[PBE] Ca2CoSi3 (Pnnm, No. 58): lattice constant a = 10.38 Å, lattice constant b = 11.15 Å, lattice constant c = 3.934 Å
[r²SCAN] yttrium orthotantalate (Cmc21, No. 36), at 10 GPa: lattice constant a = 3.827 Å, lattice constant b = 14.35 Å, lattice constant c = 5.317 Å, density = 7.593 g/cm³, mean distance to the nearest neighbour = 1.976 Å, mean distance from the Y site to its 7 nearest neighbours = 2.359 Å; vs experimental value: YTaO4 (phase not stated) at ambient pressure: density = 7.5 g/cm³ (Nb-activated phosphor)
[PBEsol] LuYAl2O6 (Fm-3m, No. 225): lattice constant a = 7.323 Å, density = 7.000 g/cm³, mean distance to the nearest neighbour = 1.982 Å, shortest distance from Lu to its first shell of neighbours = 2.589 Å, longest distance from Lu to its first shell of neighbours = 2.589 Å
[PBEsol] chalcopyrite zinc germanium diarsenide: lattice constant a = 5.661 Å, lattice constant c = 11.20 Å, density = 5.327 g/cm³, mean distance to the nearest neighbour = 2.440 Å, shortest distance from As to its first shell of neighbours = 2.438 Å, longest distance from As to its first shell of neighbours = 2.446 Å; vs experimental value: a = 5.67 Å (chalcopyrite, X-ray diffraction), density = 5.32 g/cm³ (chalcopyrite)
[PBE] HfZrN2 (C2/m), +1.5% uniaxial strain along [001]: lattice constant a = 12.26 Å, lattice constant b = 3.165 Å, lattice constant c = 5.585 Å, density = 10.25 g/cm³, mean distance to the nearest neighbour = 2.278 Å, shortest distance from N to its first shell of neighbours = 2.269 Å
[PBE] Ho6Mn8Fe15 (Fm-3m, No. 225): lattice constant a = 11.91 Å
[rev-vdW-DF2] Cu2SeBr2 (Pmmm, No. 47) (remark: doubtful): lattice constant a = 3.703 Å
[r²SCAN] SrHf5 (P2/m, No. 10), +1.5% [010] uniaxial strain: lattice constant a = 6.079 Å, lattice constant b = 3.227 Å, lattice constant c = 7.807 Å, density = 10.68 g/cm³, mean distance to the nearest neighbour = 3.066 Å, shortest distance from Sr to its first shell of neighbours = 3.227 Å
[PBE+U] Gd2Zn2SiO7 (P-421m): lattice constant a = 7.742 Å, lattice constant c = 5.328 Å
[PBEsol] BaCaCd2O4 (P4/mmm): lattice constant a = 4.328 Å, lattice constant c = 6.787 Å, density = 6.089 g/cm³, mean distance to the nearest neighbour = 2.311 Å
[PBEsol] In2GaAs3 (P3m1, No. 156): lattice constant a = 4.195 Å, lattice constant c = 20.78 Å, density = 5.497 g/cm³, mean distance to the nearest neighbour = 2.553 Å
[PBE+D3(BJ)] GeSSe (P-3m1, No. 164), +0.75% biaxial strain parallel to (0001): lattice constant a = 3.523 Å, lattice constant c = 11.65 Å, density = 4.870 g/cm³, mean distance to the nearest neighbour = 2.501 Å, shortest distance from Se to its first shell of neighbours = 2.549 Å, longest distance from Se to its first shell of neighbours = 2.549 Å; vs experimental value: unstrained GeSSe (β): density = 3.6 g/cm³ (phase obtained by shock compression)
[PBE] AgCu3Ni2Sn2 (Amm2): lattice constant a = 4.389 Å, lattice constant b = 5.692 Å, lattice constant c = 9.461 Å, density = 9.180 g/cm³, mean distance to the nearest neighbour = 2.643 Å
[PBE] Ti2TaNbN4 (P2/m, No. 10), at 8 GPa: lattice constant a = 5.254 Å, lattice constant b = 3.027 Å, lattice constant c = 5.295 Å, density = 8.891 g/cm³, mean distance to the nearest neighbour = 2.129 Å, shortest distance from Nb to its first shell of neighbours = 2.193 Å
[PBE] VSe2, sheet (remark: doubtful): lattice constant a = 3.351 Å
[PBE] MnSe (I-4m2): lattice constant a = 4.141 Å, lattice constant c = 5.714 Å, density = 4.538 g/cm³, mean distance to the nearest neighbour = 2.516 Å, shortest distance from Se to its first shell of neighbours = 2.516 Å, longest distance from Se to its first shell of neighbours = 2.516 Å; vs experimental value: MnSe (Fm-3m): density = 5.55 g/cm³ (288 K)